Computed values

formula	system	method	remark	result
amorphous InGaZnO$_{4}$ generated with a cooling rate of 270 K/ps	Zn atom (bonded to 5 O; to 4 O without the defect; 3.47 Å from the defect) at an O vacancy holding one H (charge +1; as H on metal; the missing O was bonded to 1 In and 2 Ga; nearest metals Ga at 1.8 Å, Ga at 2.0 Å, In at 2.5 Å, In at 3.2 Å and Zn at 3.2 Å)	HSE06 on r2SCAN geometries	such values missed their lab check; a learned potential made the glass; includes a lasting rearrangement of the glass	⁶⁷Zn C_Q -18.5 MHz
dried amorphous SiO2, with strained, exposed Si and 1.4 free OH per nm²	C atom (in C6H10; bonded to 2 H and 2 C; one of 2 alike) of reacted 3-hexyne (inserted into a surface Si-O bond), coverage 0.69 per nm²	r2SCAN ΔSCF on r2SCAN+rVV10 geometries	not checked against measurements; one small patch, and a learned potential made the glass; the surface is metastable, as it has a lower form; other products may be lower	core-level C 1s binding-energy shift (relative to C bonded to 2 H and 2 C in gaseous hexyne) -0.68 eV; initial-state part of the C 1s shift (relative to C bonded to 2 H and 2 C in gaseous hexyne) 0.31 eV; final-state (screening) part of the C 1s shift (relative to C bonded to 2 H and 2 C in gaseous hexyne) -0.99 eV